Computed values

LAK on r2SCAN geometries predicts that an In atom (bonded to 5 O; 3.70 Å from the defect) at an O vacancy (charge +2; the missing O was bonded to 1 In and 2 Ga; nearest metals Ga at 1.7 Å, Ga at 2.2 Å, In at 2.3 Å, Zn at 3.1 Å and In at 3.3 Å) in amorphous In-Ga-Zn oxide (In:Ga:Zn = 2:1:1) (remark: such values missed their lab check, which had only other elements; a learned potential made the glass; includes a lasting rearrangement of the glass) has a quadrupole coupling constant C_Q of ¹¹⁵In of 122 MHz.

PBEsol on r2SCAN+rVV10 geometries gives rutile-structured TiO2 with 1 zinc substituted for titanium and 2 interstitially incorporated hydrogen per 16 formula units (minimum-energy configuration among those sampled, fully optimized, P-1 symmetry, axes as in undistorted rutile, ordered a ≤ b) (remark: this method missed its lab check; the rutile cell can't hold a distortion that may lower it) an ion-clamped dielectric constant in the a direction of 6.77, an optical dielectric constant along the b axis of 6.84 and a c-axis electronic dielectric constant of 8.07.

DD-PBE0 on r2SCAN+rVV10 geometries predicts that TiO2 in the rutile structure with La on 1 of the Ti sites and Cl on 1 of the O sites in 16 formula units (most stable configuration found, cell and ions fully relaxed, Cm symmetry) (remark: not checked against measurements; the rutile cell can't hold a distortion that may lower it; its symmetry isn't settled) has a computed band gap of 3.49 eV.

HSE06 hybrid DFT predicts that N on O's site near the interface of amorphous Al2O3 on amorphous InGaZn4O7 (2.3 Å into the amorphous Al2O3 from interface 1, at a site bonded to 4 Al, Fermi level at the VBM of amorphous InGaZn4O7, against N2 molecules and O2 molecules) (remark: one site in one model; includes a wider rearrangement of the stack; not converged with the cell's size; not checked against measurements) has an E_f (q = +5) of -2.35 eV, an E_f (q = +4) of -1.92 eV and an E_f (q = +3) of -0.05 eV.

DD-r2SCAN gives a complex of a C vacancy and vanadium replacing Si in 4H-silicon carbide (in the hh configuration (C on h, Si on h), M = 0 μB (q = -1) and 1 μB (q = -2), metastable structure at q = -2) (remark: such values missed their lab check) a classical (Franck-Condon) emission energy for radiative electron capture at charge -1 of 0.37 eV, a vertical optical ionization energy, electron to the conduction band, initial charge state -2 of 0.99 eV, a vertical emission energy for radiative hole capture at charge state -2 of 2.51 eV and a vertical hole photoionization energy of the defect in charge state -1 of 3.13 eV.

r2SCAN meta-GGA predicts that a P vacancy decorated with F near the Al2O3 on In-terminated InP(001) interface (2.0 Å into the InP from interface 1, its upper cation-terminated (001) face against Al2O3) (remark: one site in one model; includes a wider rearrangement of the stack; not checked against measurements) has an energy released on binding a free F atom, with the defect in charge state -1 both before and after of 4.92 eV and an energy released on binding a free F atom when E_F lies at the top of the InP valence band of 4.82 eV.

G0W0@ωB97X-D3(BJ)//ωB97X-D3(BJ) predicts that gaseous nOctSH (name: 1-octanethiol) has an ionization energy of occupied level 7, counted from the highest, degenerate levels grouped of 12.4 eV, an ionization energy of occupied level 8, counted from the highest, degenerate levels grouped of 12.9 eV, an ionization energy of occupied level 9, counted from the highest, degenerate levels grouped of 12.9 eV, an ionization energy of occupied level 10, counted from the highest, degenerate levels grouped of 13.2 eV, an ionization energy of occupied level 11, counted from the highest, degenerate levels grouped of 13.9 eV and an ionization energy of occupied level 12, counted from the highest, degenerate levels grouped of 14.6 eV.

RPBE//rev-vdW-DF2 predicts that CH2OH on MeCp-covered Ir(211) (MeCp coverage 1.6 nm⁻²) (1.82 nm² surface supercell) (remark: the same calculation in rev-vdW-DF2 missed its lab check on clean surfaces; an adsorbed state may be short-lived; the clean surface's cell may differ in width) has a change in E_ads with respect to the pristine surface (positive = less strongly bound) of 0.16 eV.

r2SCAN meta-GGA predicts that InN (indium nitride) (space group P63mc) (hexagonal wurtzite, tensile loading parallel to [2-1-10], cell otherwise free to deform) has a transverse strain ε_⊥ orthogonal to [0001] and the load under an applied tensile strain of 1% of -0.4 %, a transverse strain ε_⊥ orthogonal to [0001] and the load under an applied tensile strain of 2.5% of -1.0 %, a transverse strain ε_⊥ orthogonal to [0001] and the load under an applied tensile strain of 5% of -2.1 %, a transverse strain ε_⊥ orthogonal to [0001] and the load under an applied tensile strain of 7.5% of -3.1 %, a transverse strain ε_⊥ orthogonal to [0001] and the load under an applied tensile strain of 10% of -4.3 % and a transverse strain ε_⊥ orthogonal to [0001] and the load under an applied tensile strain of 12.5% of -5.5 %.

r2SCAN with a full core hole gives an O atom (of a hydroxyl; neighbours Ga at 1.87 Å (which has 4 O), In at 2.21 Å (6 O); H at 0.964 Å; 0.96 Å from the defect) at interstitial H (charge +1; as a hydroxyl; nearest metals Ga at 2.4 Å, In at 2.7 Å, Ga at 3.3 Å, Zn at 3.5 Å and Ga at 3.7 Å) in amorphous InGaZnO4 of low density (4.75 g/cm³) (remark: such values missed their lab check; a learned potential made the glass) an O K-edge NEXAFS onset shift referenced to the same atom without the defect of 1.90 eV and an O K-edge XAS spectral centroid relative to that of the same atom in the absence of the defect of 0.88 eV.

HSE06 hybrid DFT predicts that Si on Hf's site next to Ta on Hf's site in HfO2 (space group Pca21) (in its lowest form at each charge) (remark: the supercell may bias an open shell's anisotropy; its two charges lie on unlike sites or axes; not checked against measurements) has a CTL (-1/-2) referenced to the valence band edge, cell volume changed hydrostatically by -1.5% of 5.230 eV, a CTL (-1/-2) referenced to the valence band edge, cell volume changed hydrostatically by +1.5% of 5.080 eV, a Fermi level above E_V at which the stable charge state changes between -1 and -2, with -2% biaxial strain in the (001) plane of 5.156 eV, a Fermi level above E_V at which the stable charge state changes between -1 and -2, with +2% biaxial strain in the (001) plane of 5.132 eV, a defect level E(-1/-2) − E_v, uniaxially stressed along [100] to -1% strain of 5.110 eV and a defect level E(-1/-2) − E_v, uniaxially stressed along [100] to +1% strain of 5.186 eV.

HSE06 hybrid DFT predicts that a Te vacancy in CdTe (cadmium telluride) (lowest-energy structure taken separately for each charge) (remark: not checked against measurements) has a change in defect formation energy at -1.5% volumetric strain under hydrostatic deformation, charge state 0 of -90 meV, a change in defect formation energy at +1.5% volumetric strain under hydrostatic deformation, charge state 0 of 65 meV, a strain-induced change in formation energy of the defect in charge state 0, most favourable orientation, (001) biaxial strain of -2% of -158 meV, a strain-induced change in formation energy of the defect in charge state 0, most favourable orientation, (001) biaxial strain of +2% of 22 meV, an E_form(ε = -1%) − E_form(ε = 0), uniaxial σ ∥ [110], q = 0, lowest-energy orientation of -67 meV and an E_form(ε = +1%) − E_form(ε = 0), uniaxial σ ∥ [110], q = 0, lowest-energy orientation of -2 meV.

LAK on r2SCAN geometries gives an O atom (bonded to 2 In and 1 Ga at 1.84 to 2.20 Å) in amorphous ternary oxide containing indium and gallium in a mole ratio of 1 to 1 (non-defective cell, melt-quench realization 6) (remark: such values missed their lab check; a learned potential made the glass) a ¹⁷O quadrupolar coupling constant C_Q of 5.54 MHz.

r2SCAN meta-GGA predicts that platinum impurity at the CSL Σ7 (21-30)[0001] symmetric tilt boundary in close-packed hexagonal ruthenium (solute swapped for a Ru atom 2.7 Å from the plane of the boundary, one per 0.61 nm² of boundary area) (remark: this method missed its lab check) has an E_seg relative to a substitutional site in bulk Ru (negative if bound) of -0.21 eV.

PBEsol on HSE06 geometries predicts that a Bi-vacancy complex in Si (silicon) (charge +1, spin 1, about Cs symmetry, nucleus: Si with 4 Si at 2.36 Å, 5.92 Å from the atom with the most spin, mean of 2 alike) (remark: the ground state is unsure; not a gapped ground state in this method; the isotropic part lacks core polarization) has an isotropic hyperfine interaction with the ²⁹Si nucleus of -4.05 MHz and a ²⁹Si anisotropic HFCC A_aniso (A∥ = A_iso + 2A_aniso) of -1.12 MHz.

HSE06 ΔSCF on r2SCAN+rVV10 geometries gives an O atom (in C10H10O3Y; bonded to 2 O) of the adsorbed product of the step O-Y(C5H5)2* + O3 → O-Y(C5H5)(C5H5O3)* (earlier: YCp3 binds at O-H and loses Cp as CpH) on α-cristobalite SiO2(101) surface with 4.9 single silanol groups per nm² (at a coverage of 0.61/nm²) (remark: its lab check passed, but had no case like this; the product may have lower forms; less sure, as electrons probably drifted into a level that the hole pulls down) an O 1s binding energy (referenced to the vacuum level of the adsorbate-free surface, calibrated to one measured line) of 540.13 eV and an O 1s CLS relative to the substrate component of 2.18 eV.

r2SCAN meta-GGA predicts that cubic SrTiO3 (Pm-3m) doped with F on 2.08% of the O sites (1.0×10²¹ cm⁻³) (periodic dopants in the neutral charge state, lattice vectors of the r2SCAN-relaxed undoped host, spin-orbit effects omitted) (remark: not checked against measurements; forms that distort the whole host were lower) has an energy of the lowest VBM-derived level in the doped crystal relative to the undoped VBM of -0.228 eV, a spectral weight of the lowest sublevel of the split valence band edge of 15 %, a ΔE on doping of the 2nd-lowest split VBM level of -0.054 eV, a Bloch spectral weight of the second level of the split VBM in order of increasing energy of 49 %, a doping-induced energy shift of the 3rd-lowest sublevel of the split valence band edge of 0.010 eV and a SW of the third-lowest valence-band-edge sublevel of 33 %.

rev-vdW-DF2 gives the reaction Ni(dmap)2* → Ni(CH3N(CH3)CH2C(CH3)O)(dmap)* + H* on Ni/Si-terminated NiSi(111) precovered with 2.6 H per nm² (1.54 nm² cell, dmap: 1-dimethylamino-2-propoxide) (remark: this method missed its lab check on clean surfaces' barriers; the layer rearranges into a higher form than its reference, and a lower one may exist) an E_a from the adsorbed reactant of 1.76 eV and a transition-state level on the energy profile, with the gas-phase reactant as zero of -2.23 eV.

HSE06 hybrid DFT gives an O vacancy near the interface of HfO2 on Si(001) (6.5 Å into the amorphous HfO2 from interface 1, the upper (001) face of Si against HfO2, total charge +2, reaction: H in the O vacancy + H on a nearby anion → the vacancy + H2) (remark: one path at one site in one model; the H2 is bound to the site; a doubtful saddle; no saddle lies above both ends; not checked against measurements) a barrier for the forward reaction of 1.10 eV.

HSE06 hybrid DFT predicts that interstitial H in amorphous In-Ga-Zn oxide (In:Ga:Zn = 5:1:3) (168-atom sample no. 5, Fermi level at the conduction band minimum, against ½H2) (remark: a learned potential made the glass; the activation energy is too high, to judge by measurements) has a formation energy of the most stable site plus percolation barrier for migration, charge +1 of -0.05 eV.

LAK on r2SCAN+rVV10 geometries gives 2H-MoSe2 (P63/mmc) with a substitutional O_Se density of 3.2×10²⁰ cm⁻³ (1% of the Se sublattice) (neutral dopants periodically arranged in the layered bulk, cell fixed to the undoped r2SCAN+rVV10 one, spin-orbit interaction omitted) (remark: not checked against measurements) an electron–dopant scattering potential (rms matrix element × cell volume) for states 0.76 Å⁻¹ apart and 0.00 eV from the band edge of 18 eV Å³.

DLPNO-CCSD(T)/CBS//B3LYP-D4 plus ωB97M-V/SMD solvation gives Ge–O bond cleavage in GeH3-OH by H2O in the aqueous phase (in neat water with 3 additional explicit waters, associative route) (remark: this method missed its lab check) a ΔG of the reactant complex vs. separated reactants (25 °C) of 15.4 kJ/mol, a ΔG(INT) vs. separated reactants (adduct, 25 °C) of 109.8 kJ/mol, a Gibbs free energy of TS2 (Ge–O bond cleavage with 2 H transfers) relative to the separated reactants at 25 °C of 114.7 kJ/mol and a Gibbs free energy change from the separated reactants to the product complex at 25 °C of 13.6 kJ/mol.

HSE06 ΔSCF on r2SCAN geometries gives an O atom (neighbours Ga at 1.88 Å (which has 4 O), Ga at 1.92 Å (4 O), In at 2.21 Å (5 O), In at 2.38 Å (5 O); 2.46 Å from the defect) at an O vacancy holding one H (charge +1; as H on metal; the missing O was bonded to 1 In, 2 Ga and 1 Zn; nearest metals Ga at 1.9 Å, In at 2.4 Å, Zn at 2.5 Å, Ga at 2.6 Å and Ga at 3.5 Å) in amorphous InGaZnO_x (In/Ga/Zn molar ratio 3/2/1) (remark: not checked against measurements; a learned potential made the glass; without the cell's charged background, about 0.2 eV higher per unit of positive charge) a ΔBE(O 1s) relative to the O mean in the defect-free film of 1.35 eV.

optB88-vdW on rev-vdW-DF2 geometries predicts that an ordered monolayer of the amine C6H7N (R-NH2 → RNH2*, R = phenyl) on unfunctionalized ZrN(100) (4.77 molecules/nm², 2 per cell) (remark: not checked against measurements; noisy by about 0.05 eV) has a bare-substrate work function of 2.70 eV.

LC-ωPBE-D3(BJ)/SMD//B3LYP-D4 gives the aqueous cleavage of the Si-O bond of Si(OH)3-OC2H5 (a cluster model of deposited SiO2) by water (helped by H3PO4) (3 additional explicit H₂O, etchant at 1 mol L⁻¹, associative reaction path) (remark: this method missed its lab check; the change with temperature is unreliable) a lg(k/s⁻¹) per bond from Eyring theory at 80 °C and c(etchant) = 1 mol/L of 0.9 and a lg(k/s⁻¹) per bond from Eyring theory at 160 °C and c(etchant) = 1 mol/L of 1.0.

GGA-PBEsol predicts that the band of the antisymmetric deformation of CH3 bonded to Si (6 modes per cell) at the reacting site after the step O-H* + SiMe3(NMe2) → O-SiMe3* + HNMe2 on GaAs(110) surface with each top-layer Ga capped by one OH and each top-layer As by one H (1.4 nm² supercell) (remark: not checked against measurements; the product may have lower forms; rough, from few k-points) has a sum of the two in-plane components of the infrared intensity per cell of 13 km/mol.

r2SCAN+rVV10 predicts that (Nd, H) co-doped anatase TiO2 (1 Nd_Ti + 1 H_i in 16 f.u.) (lowest in energy of the configurations tested, no applied stress, space group Pm) (remark: not checked against measurements; 4f levels left out) has an O contribution to the valence band maximum of 0.96 and a Ti contribution to the conduction band minimum of 0.96.

LAK on r2SCAN geometries gives an O atom (bonded to 2 Ga and 1 Zn; 2.97 Å from the defect) at an O vacancy holding two H (charge 0; as two H on metals; the missing O was bonded to 2 Ga and 1 Zn; nearest metals Ga at 1.7 Å, Ga at 2.9 Å, Ga at 3.1 Å, Zn at 3.6 Å and Ga at 3.7 Å) in amorphous ternary oxide containing gallium and zinc in a mole ratio of 1 to 1 (remark: such values missed their lab check; a learned potential made the glass; includes a lasting rearrangement of the glass) a ¹⁷O quadrupolar coupling constant C_Q of 4.79 MHz.

transition-state theory with Eckart tunneling on ωB97M-V//ωB97X-D3(BJ) predicts that the gas-phase abstraction Ta(CH3)3Cl2 + Cl → Ta(CH2)(CH3)2Cl2 + HCl (remark: not checked against measurements; overstated, as the saddle lies below the reactants) has a common logarithm of the high-pressure limiting rate coefficient in cm³ molecule⁻¹ s⁻¹ at 100 °C of -10.1, a common logarithm of the high-pressure limiting rate coefficient in cm³ molecule⁻¹ s⁻¹ at 200 °C of -10.4, a common logarithm of the high-pressure limiting rate coefficient in cm³ molecule⁻¹ s⁻¹ at 300 °C of -10.5 and a common logarithm of the high-pressure limiting rate coefficient in cm³ molecule⁻¹ s⁻¹ at 400 °C of -10.6.

HSE06-D3(BJ)//r2SCAN+rVV10 with a ωB97M-V cluster correction predicts that the etch step (*N)2(*NH)SiF + HCl(g) → (*N)(*NH)SiClF + *NH (HCl breaking the Si-N back bond (to *N)) on β-Si3N4(0001) surface with 6.0 OH groups and 6.0 NH groups per nm² (1.50 nm² supercell) (remark: r2SCAN+rVV10 missed its lab check on barriers; the surface is metastable, as it has a lower form) has an energy barrier from the adsorbed reactants to the transition state of 1.62 eV.

ωB97M-V/C-PCM//B3LYP-D4 predicts that In(OH)2(H2O)–AsH2 + H2O (aqueous In–As cleavage, InAs cluster model) (3 extra explicit H2O, pure water, hydrolysis reaction) (remark: this method missed its lab check; the change with temperature is unreliable; the metal has fewer neighbors than in many solids, so may react far more easily than its film; the metal may hold too few waters; ωB97M-V's barriers on metals are below measured ones) has a log10 of the pseudo-first-order Eyring rate constant per bond in s⁻¹ at 80 °C in pure water of -5.9.

rev-vdW-DF2 predicts that Si3H8* → SiH3SiH2SiH2* + H* on tetragonal WSi2(112), Si-terminated, 4.0 N(CH3)2 nm⁻² precoverage (1.24 nm² surface supercell) (remark: not checked against measurements) has an energy change of the surface reaction, each species adsorbed on its own of -0.62 eV.